Computed values

When the etch step (*Ge)2(*GeH)GeCl + HCl(g) → (*Ge)2GeCl2 + *GeH2 (HCl breaking the Ge-Ge dimer bond) on H/Ge(100)-(2×1) with H-Ge-Ge-H dimers (1.28 nm² supercell) is calculated with r2SCAN+rVV10 (remark: its k-points omit Γ, so the gap may be too wide), the vacuum-aligned HOMO level of the starting slab is -5.23 eV and the E_LUMO (slab, before reaction, vs. vacuum) is -3.83 eV. We ran G0W0@ωB97X-D3(BJ)//ωB97X-D3(BJ) on gaseous MoMe(CO) (name: carbonyl(methyl)molybdenum) (remark: not checked against measurements) and found that its negative of the energy of occupied level 13 relative to vacuum, counted from the highest, degenerate levels grouped is 35.6 eV. We ran hybrid DFT (HSE06) on W on In's site next to a vacancy of Ga in InGaZnO4 in P2/m (Ga and Zn ordered in rows, charge -1, spin 1/2, on the In site with 6 O at a mean 2.19 Å, about C1 symmetry, nucleus: In with 6 O at 2.12 to 2.26 Å, 3.34 Å from the atom with the most spin) (remark: sensitive to the k-mesh; the isotropic part lacks core polarization) and found that its ¹¹⁵In HFC tensor principal value closest to zero is 313 MHz, its intermediate-magnitude principal value of the ¹¹⁵In hyperfine tensor is 314 MHz and its A(¹¹⁵In) principal value (largest in magnitude) is 327 MHz. When a bilayer of BiTeI (I-Bi-Te from the bottom) on BiTeI (Te-Bi-I from the bottom) in AbC AbC stacking (sites lettered from the bottom, anions in capitals) is calculated with optB86b-vdW (remark: not checked against measurements), the theoretical electronic band gap is 1.4 eV. We ran DFT (r2SCAN) on the recoil ejection of Ga from the surface of reconstructed adsorbate-free β-Ga2O3(010) (Ga atom 0.29 Å below the topmost atom, with 4 Ga-O bonds to the surface, recoil along the outward surface normal, 1.37 nm² cell, 0 K) (remark: not checked against measurements) and found that its energy cost of removing a neutral gallium atom with all atomic positions fixed is 11.19 eV. We ran LAK on r2SCAN geometries on an In atom (bonded to 5 O; to 6 O without the defect; 2.75 Å from the defect) at an O vacancy (charge +2; the missing O was bonded to 4 In; nearest metals In at 2.2 Å, In at 2.4 Å, In at 2.7 Å, In at 2.7 Å and In at 3.3 Å) in non-crystalline In-Ga oxide of metal composition In:Ga = 3:1 (remark: such values missed their lab check, which had only other elements; a learned potential made the glass; includes a lasting rearrangement of the glass) and found that its quadrupole coupling constant C_Q of ¹¹⁵In is -301 MHz. When the reaction SiH3CH3* → CH3* + SiH3* on Si-terminated NiSi2(111) precovered with 5.2 CH3 per nm² (1.15 nm² surface supercell) is calculated with RPBE//rev-vdW-DF2 (remark: the reactant is unbound in this method, so this means little), the ETS − EIS, with the adsorbed reactant as initial state is 2.31 eV. We ran DFT (PBEsol) on the band of the symmetric Sn-Cl stretch of Cl bonded to Sn (mixed with the motion of the slab's own bonds; 2 modes per cell) at the reacting site after the step SnCl4(g) → SnCl3* + Cl* (at two bonded surface atoms (bare Si and bare Si)) on Si(110) covered with hydrogen except at the reacting site (1.3 nm² supercell) (remark: the product may have lower forms) and found that its mean bond length ⟨r⟩ of the stretching bonds is 2.346 angstrom.